DFT results

We ran r²SCAN+rVV10 on C11H11ClN2Sn (space group P-1) and found that its hydrostatic pressure coefficient of the energy gap is -50.1 meV/GPa, its computed V(dE_g/dV) is 0.54 eV, its computed logarithmic volume derivative of the minimum direct bandgap is 0.46 eV and its bulk modulus B is 10.8 GPa.

When Co2TeO3 (space group C2/c) is calculated with r²SCAN+U, the hydrostatic pressure coefficient of the energy gap is 379 meV/GPa, the computed V(dE_g/dV) is -9.09 eV, the computed logarithmic volume derivative of the minimum direct bandgap is -7.31 eV, the logarithmic volume derivative of the magnetic moment is 0.00 and the bulk modulus B is 24.0 GPa.

We ran r²SCAN on Y2MnN3 (space group Immm) and found that its hydrostatic pressure coefficient of the energy gap is -15.9 meV/GPa, its computed V(dE_g/dV) is 2.70 eV, its computed logarithmic volume derivative of the minimum direct bandgap is 2.35 eV, its logarithmic volume derivative of the magnetic moment is 0.53 and its bulk modulus B is 170 GPa.

When CoNi2SbO6 (space group P1) is calculated with r²SCAN+U, the hydrostatic pressure coefficient of the energy gap is -5.9 meV/GPa, the computed V(dE_g/dV) is 1.14 eV, the computed logarithmic volume derivative of the minimum direct bandgap is 1.36 eV, the logarithmic volume derivative of the magnetic moment is 0.09 and the bulk modulus B is 194 GPa.